{"compound": "RuO(OH) on Ru(10-15)", "method": "RPBE//rev-vdW-DF2", "remark": "the same calculation in rev-vdW-DF2 missed its lab check", "ΔEf (vs. Ru(s), H2O(g), H2(g)) [eV]": -0.17}